According to PET-OMat-S (machine-learned potential), Fe₄SbAs₃S₄ (space group P1) has a formation energy of -0.41 eV atom⁻¹. According to SevenNet-0 (machine-learned potential), MnPd2Li (space group Fm-3m) has a formation energy of -0.36 eV atom⁻¹. At the r2SCAN level, Nb₃V₃As₂ (space group R32) shows a formation energy of -0.42 eV atom⁻¹. At the PBEsol level, ThCr2Si2-type BaPd₂As₂ shows a formation energy of -0.79 eV atom⁻¹. At the PBE+rVV10L level, Cd₄MgZn₃Te₈ (space group I4̄m2) (remark: doubtful: it includes the strain energy of another functional's geometry) shows a formation energy of -0.43 eV atom⁻¹. At the PBEsol level, PbSnOF₂ (space group Pmmn) shows a formation energy of -1.89 eV atom⁻¹. At the PET-MAD-S 1.6 (machine-learned potential) level, In8N2SbPAs4 (space group P1) shows a formation energy of -0.13 eV atom⁻¹. According to PBEsol, cotunnite-type ZrO2 (space group Pnma) has a formation energy of -3.46 eV atom⁻¹. As measured, ZrO2 (monoclinic, P21/c) has a formation enthalpy of -1080 kJ/mol (298 K). At the PBEsol level, AgGaO2 (space group I-42d) shows a formation energy of -1.20 eV atom⁻¹. According to PBEsol, anti-Ruddlesden-Popper Sr₄Sb₂O (space group I4/mmm) has a formation energy of -1.63 eV atom⁻¹. According to PBE+D3(BJ), NbWS₂Se₂ (space group Cm) has a formation energy of -0.87 eV atom⁻¹. According to PBE, Fe₃CoB₄ (space group Pm) has a formation energy of -0.37 eV atom⁻¹. According to r2SCAN, Mg₂PbO₄ (space group Fd3̄m) (remark: doubtful: it includes the strain energy of another functional's geometry) has a formation energy of -2.13 eV atom⁻¹. At the MACE-MPA-0 (machine-learned potential) level, InSn₂ (space group P2₁) shows a formation energy of 0.04 eV atom⁻¹. At the LDA level, a sheet of alpha-SnO (space group P4/nmm) (1 layer) shows a formation energy of -1.38 eV atom⁻¹. At the PET-OMAD-S (machine-learned potential) level, GeSi5 (space group Imm2) shows a formation energy of 0.00 eV atom⁻¹. At the PBEsol level, ordered Ga₀.₇₅Al₀.₂₅Sb (space group Cm) shows a formation energy of -0.11 eV atom⁻¹. According to LDA, ordered Zr₀.₅Ti₀.₅Si (space group Pmn2₁) (remark: doubtful: it includes the strain energy of another functional's geometry) has a formation energy of -0.92 eV atom⁻¹. According to LDA, ordered GaTe₀.₂₅Se₀.₇₅ (space group Cm) (remark: doubtful: it includes the strain energy of another functional's geometry) has a formation energy of -0.47 eV atom⁻¹. At the MACE-MPA-0 (machine-learned potential) level, a freestanding sheet of iron selenide (FeSe) (space group P4/nmm) (1 layer) (remark: doubtful: it includes the strain energy of another functional's geometry) shows a formation energy of -0.23 eV atom⁻¹. At the PET-OMAD-S (machine-learned potential) level, Pd₃PtAs₈ (space group R3̄) shows a formation energy of -0.39 eV atom⁻¹. According to LDA, BeSiCTe (space group R3m) (remark: doubtful: it includes the strain energy of another functional's geometry) has a formation energy of 0.61 eV atom⁻¹. At the PBEsol level, LaPt₅ (space group P6/mmm) shows a formation energy of -0.74 eV atom⁻¹. According to PBE, In3Ga3As4PSb (space group Pm) has a formation energy of -0.23 eV atom⁻¹. According to r2SCAN, In₅NAs₄ (space group R3m) (remark: doubtful: it includes the strain energy of another functional's geometry) has a formation energy of -0.17 eV atom⁻¹. According to rev-vdW-DF2, tungsten disulfide (WS₂) (space group P6₃/mmc) has a formation energy of -0.99 eV atom⁻¹. When it is measured, the formation enthalpy is -259.4 kJ/mol (hexagonal, 298 K). According to PBEsol+D3(BJ), Rb₂KAsF₆ (space group Fm3̄m) (remark: doubtful: it includes the strain energy of another functional's geometry) has a formation energy of -2.58 eV atom⁻¹. According to PBEsol, ordered Mg₀.₂₅Hg₀.₇₅O (space group P3m1) has a formation energy of -0.79 eV atom⁻¹. At the PBE level, ordered Zr₀.₅Ti₀.₅N (space group P4/mmm) shows a formation energy of -1.67 eV atom⁻¹. According to PBEsol, Sr₂ZrTiO₆ (space group I4/m) (remark: doubtful: it includes the strain energy of another functional's geometry) has a formation energy of -3.30 eV atom⁻¹. According to LDA, Mo4Se3Te5 (space group Pm) has a formation energy of -0.35 eV atom⁻¹. At the PBE level, Al₇P₃Sb₃As (space group P1) shows a formation energy of -0.38 eV atom⁻¹.